Computed values

formula & symmetry & method & remark & net spin moment [μB/atom] \\
\hline
Cd3SeS2 & I4/mmm & r2SCAN+rVV10 & - & 0.00 \\
Na4C4As & P-3m1 & r²SCAN & - & 0.00 \\
Zr2Ta3C4O & R-3m & r²SCAN & - & 0.00 \\
Sc3S2Cl2 & R-3m & r²SCAN & - & 0.00 \\
Cs7O2I3 & Cmmm & r2SCAN+rVV10 & - & 0.00 \\
Pb4Sn2NbAsO13 & C2 & r2SCANh & - & 0.00 \\
Mg3Si(BO3)2(CO3)2 & R-3 & r2SCAN+rVV10 & - & 0.00 \\
Hf5VC6 & C2/m & r²SCAN & - & 0.00 \\
TlRaO3 & Pm-3m & r²SCAN & - & 0.00 \\
LiGaGe6 & P61 & r2SCAN+rVV10 & - & 0.00 \\
ordered CuSe0.75S0.25 & P3m1 & r2SCAN+rVV10 & - & 0.00 \\
La2Th3O9 & I-4m2 & HSE06 & - & 0.00 \\
ordered YInTe1.5Se0.5 & R3m & r²SCAN & - & 0.00 \\
Pt5Te6 & P-31c & r2SCAN+D4 & - & 0.00 \\
Li3W2N4 & P-6m2 & r²SCAN & the magnetic order is undecided & 0.03 \\
ZnAlBiTe & R3m & r2SCAN+rVV10 & - & 0.00 \\
Pb6ZrO8 & P21/c & SCAN & - & 0.00 \\
ordered KGa0.5Al0.5Sn2 & Cc & r²SCAN & - & 0.00 \\
calcium pyroarsenate & Imma & HSE06 & - & 0.00 \\
FePd2Be15 & P3m1 & PBEsol & - & 0.04 \\
V2NiSi & P42/mmc & r²SCAN & - & 0.08 \\
Pt2Ga & Fm-3m & r²SCAN & - & 0.00 \\
Mg2PtAuSnSb & R3m & PBEsol & - & 0.00 \\
Ra3AlN3 & P21/c & revTPSS & - & 0.00 \\
Cd2Sn5O9Te2 & P1 & r2SCAN+rVV10 & - & 0.00 \\
Li3MgSi4 & P41 & r²SCAN & - & 0.00 \\
vanadium(V) oxide & Pnma & r2SCAN+U+rVV10 & - & 0.00 \\
Ba2GeP2N6 & C2221 & r2SCAN+rVV10 & - & 0.00 \\
Ho6ReO12 & P21/c & r²SCAN & 4f moments left out; the magnetic order is undecided & 0.05 \\
GeW6O14 & P3 & r2SCAN+U & - & 0.00 \\
W2ReC3 & P-62c & r²SCAN & - & 0.00 \\
LuMnO3 & Pnma & r2SCAN+U & - & 0.80 \\